Simulation summary

rhombohedral nickel(III) fluoride (NiF₃) (R-3), (11-20) facet, thickness t = 12.0 Å
functional: HISS
remark: doubtful: it includes the strain energy of another functional's geometry
surface formation energy: 0.03 J m⁻²

rhombohedral GaInNAs (R3m), (11-20) facet, thickness t = 9.3 Å
functional: PBEsol
surface formation energy: 0.26 J m⁻²

orthorhombic Mn₂CrSrF₈ (Cmmm), (1 0 0) facet, thickness t = 3.5 Å
functional: PBEsol
remark: not the ground state
surface formation energy: 0.42 J m⁻²

orthorhombic rubidium permanganate (RbMnO₄) (Pnma), (0 0 1) facet, thickness t = 11.4 Å
functional: r2SCAN+SOC
remark: doubtful: it includes the strain energy of another functional's geometry
surface formation energy: 0.14 J m⁻²

orthorhombic lutetium sesquitelluride (Lu₂Te₃) (Fddd), (0 1 0) facet, thickness t = 11.9 Å
functional: PET-OMAD-S (machine-learned potential)
surface formation energy: 0.27 J m⁻²

MoGe2 (P6222), (0001) surface, 9.0 Å film
functional: PBEsol
surface formation energy: 1.64 J m⁻²

tetragonal CuNi₂Ti (P4/mmm), (1 1 0) facet, thickness t = 8.6 Å
functional: MACE-MPA-0 (machine-learned potential)
surface formation energy: 1.60 J m⁻²

tetragonal Sc₂BaAs₂ (I4/mmm), (1 0 0) facet, thickness t = 4.4 Å
functional: vdW-DF3-opt1
remark: doubtful: it includes the strain energy of another functional's geometry
surface formation energy: 0.93 J m⁻²

LaAu2Zn2 (I4/mmm), (100) surface, 6.1 Å film
functional: HSE06
remark: doubtful: it includes the strain energy of another functional's geometry
surface formation energy: 1.05 J m⁻²

TiV2Mo (F-43m), (110) surface, 8.6 Å film
functional: mBEEF
remark: doubtful: it includes the strain energy of another functional's geometry
surface formation energy: 2.27 J m⁻²

trigonal Zn₃Au₂ (P-3m1), (0001) facet, thickness t = 10.6 Å
functional: GAM
remark: doubtful: it includes the strain energy of another functional's geometry
surface formation energy: 0.62 J m⁻²

orthorhombic Ba₃GeO (Pnma), (0 0 1) facet, thickness t = 14.9 Å
functional: TM
remark: doubtful: it includes the strain energy of another functional's geometry
surface formation energy: 0.56 J m⁻²

MnAu3 (P63/mmc), (0001) surface, 4.7 Å film
functional: r2SCAN
remark: not the ground state
surface formation energy: 0.87 J m⁻²

tetragonal Ru₂Ti₃ (P4/mmm), (1 1 0) facet, thickness t = 4.3 Å
functional: r2SCAN+D3(BJ)-ATM
remark: doubtful: it includes the strain energy of another functional's geometry
surface formation energy: 2.57 J m⁻²

orthorhombic LiRbBr₂ (Immm), (1 0 0) facet, thickness t = 4.3 Å
functional: PBEsol
surface formation energy: 0.16 J m⁻²

rhombohedral Mo₂Ti₃ (R-3m), (0001) facet, thickness t = 4.6 Å
functional: WC
remark: doubtful: it includes the strain energy of another functional's geometry
surface formation energy: 2.46 J m⁻²